crystal; symmetry; case; functional; calculated band gap [eV]; expt.
Mn2CoRhZn4; P4/mmm; 2 + 2 superlattice; AM05; 0.00; -
InSb2Te4; -; sheet, two layers, parallel, Te over Te; rev-vdW-DF2; 0.00; -
NiO2; -; sheet, two layers, parallel, O over Ni; HSE06+D3; 2.90; -
cubic SnBaO3; -; -; HSE06@PBE; 2.61; band gap = 2.99 eV (cubic perovskite, single crystal, 298 K, indirect, melt-grown, undoped, optical absorption)
TaTi; P-6m2; 3 + 3 superlattice; vdW-DF-C09; 0.00; -
ordered Hf1.5Ti1.5Au; Pmmm, No. 47; 1 + 1 superlattice; WC; 0.00; -
Pd2Lu2Li2SiGe; R3m, No. 160; 1 + 1 superlattice; LDA (VWN); 0.49; -
cobalt lithium gallium germanide Co4LiGaGe2; P4/mmm, No. 123; 1 + 1 superlattice; LDA; 0.00; -